At the DFT-HSE06 level, a phosphorus atom occupying an oxygen lattice site in alpha-Al2O3 (charge 0, spin 1/2, about C2 symmetry, nucleus: O with 4 Al at 1.86 to 2.03 Å, 2.73 Å from the atom with the most spin, mean of 2 alike) shows a net p-electron spin within the atom's projector augmented-wave sphere of 0.017 electrons.
According to DFT-HSE06, a carbon atom occupying a nitrogen lattice site next to an oxygen interstitial in beta-Si3N4 (charge 0, spin 1/2, on the N site with 3 Si at a mean 1.74 Å, about Cs symmetry, nucleus: N with 3 Si at 1.72 to 1.74 Å, 4.01 Å from the atom with the most spin, mean of 2 alike) has a net p-electron spin within the atom's projector augmented-wave sphere of 0.009 electrons.
At the DFT-HSE06 level, C on O's site next to interstitial F in α-quartz SiO2 in P3221 (charge 0, spin 1/2, about C1 symmetry, nucleus: O with 2 Si at 1.61 to 1.62 Å, 2.79 Å from the atom with the most spin) shows a net p-electron spin within the atom's projector augmented-wave sphere of 0.012 electrons.
According to DFT-HSE06, a copper atom occupying a zinc lattice site next to an oxygen vacancy in B4 ZnO (charge +2, spin 1/2, about Cs symmetry, nucleus: O with 1 Cu at 1.89 Å and 3 Zn at 1.99 to 2.02 Å, 1.89 Å from the atom with the most spin) has a net p-electron spin within the atom's projector augmented-wave sphere of 0.093 electrons.
According to DFT-HSE06, a carbon atom occupying an oxygen lattice site in monoclinic ZrO2 in P21/c, no. 14 (charge +1, spin 1/2, on the O site with 3 Zr at a mean 2.09 Å, about C1 symmetry, nucleus: O with 4 Zr at 2.16 to 2.29 Å, 2.65 Å from the atom with the most spin) (remark: this charge is never the stable one) has a net p-electron spin within the atom's projector augmented-wave sphere of 0.019 electrons.
At the DFT-HSE06 level, a hafnium self-interstitial in baddeleyite-type HfO2 (charge +1, spin 1/2, about C1 symmetry, nucleus: O with 4 Hf at 2.12 to 2.23 Å, 4.66 Å from the atom with the most spin) shows a net p-electron spin within the atom's projector augmented-wave sphere of 0.006 electrons.
At the DFT-HSE06 level, a nitrogen self-interstitial in wurtzite AlN in P63mc, no. 186 (charge 0, spin 1/2, about Cs symmetry, nucleus: N with 4 Al at 1.85 to 1.92 Å, 3.72 Å from the atom with the most spin, mean of 2 alike) shows a net p-electron spin within the atom's projector augmented-wave sphere of 0.013 electrons.